Sn adatom on free-standing monolayer 2H-WSe2
functional: hybrid DFT (HSE06)
remark: not checked against measurements
neutral-defect formation energy with μ_Sn from α-Sn: 2.55 eV

Ru on Mo's site beside a vacancy of S in free-standing monolayer 2H-MoS2
functional: hybrid DFT (HSE06)
remark: a hybrid suits the metal reservoir poorly; not checked against measurements
formation energy when neutral (from hcp Ru, bcc Mo and α-S): 4.04 eV

Mo-substitutional Zn in freestanding ML 2H-MoSe2
functional: r2SCAN+rVV10
remark: a lower bound, as the guest's own compounds aren't counted; not checked against measurements
formation enthalpy of the neutral defect, ΔH_f(q = 0), Mo-rich, Zn chemical potential set by hcp Zn: 4.50 eV
formation enthalpy of the neutral defect, ΔH_f(q = 0), Se-rich, Zn chemical potential set by hcp Zn: 2.45 eV

vanadium substituent on the S sublattice of unsupported monolayer 2H-WS2
functional: r2SCAN+rVV10
remark: a lower bound, as the guest's own compounds aren't counted; not checked against measurements
formation energy of the neutral defect, W-rich, relative to body-centred cubic V: 2.89 eV
formation energy of the neutral defect, S-rich, relative to body-centred cubic V: 4.17 eV